r2SCAN+rVV10 gives the etch step (*NH)SiF2(CH3) + H2O(g) → *NH2 + SiF2(CH3)(OH)(g) (H2O breaking the last Si-N back bond) on hydroxylated (101) face of α-cristobalite (SiO2) bearing 4.9 Q³ silanols per nm² (simulation box with 1.63 nm² in-plane area) (remark: not checked against measurements) an E_ads of the reactant (negative if bound) of -0.65 eV, a net energy change from isolated reactants to isolated products of -0.22 eV, a reaction energy from separated reactants to adsorbed products of -0.68 eV and a desorption energy E_des of the volatile product of 0.46 eV.